Q: What does binary-encounter-Bethe (BEB) theory on Hartree-Fock orbitals with an ωB97M-V threshold give for gaseous PdH(acac) (name: (acetylacetonato)hydridopalladium) (remark: not checked against measurements; Hartree-Fock's electronic state may differ from DFT's)?
A: The peak value of the total electron ionisation cross-section Q_ion is 19.0 Å² and the peak position of the electron-impact ionization cross section is 84 eV.

Q: What does binary-encounter-Bethe (BEB) theory on Hartree-Fock orbitals with an ωB97M-V threshold give for gaseous Mo(OMe) (name: methoxomolybdenum) (remark: not checked against measurements; Hartree-Fock's electronic state may differ from DFT's)?
A: The peak value of the total electron ionisation cross-section Q_ion is 10.1 Å² and the peak position of the electron-impact ionization cross section is 73 eV.

Q: What does binary-encounter-Bethe (BEB) theory on Hartree-Fock orbitals with an ωB97M-V threshold give for gaseous MoCl5(NHtBu) (name: (tert-butylamido)pentachloromolybdenum) (remark: not checked against measurements; Hartree-Fock's electronic state may differ from DFT's)?
A: The peak value of the total electron ionisation cross-section Q_ion is 30.7 Å² and the peak position of the electron-impact ionization cross section is 75 eV.

Task: estimate the binary-encounter-Bethe (BEB) theory on Hartree-Fock orbitals with an ωB97M-V threshold result for gaseous NbBr (name: niobium monobromide) (remark: not checked against measurements; Hartree-Fock's electronic state may differ from DFT's).
Answer: peak value of the total electron ionisation cross-section Q_ion 10.2 Å² and peak position of the electron-impact ionization cross section 57 eV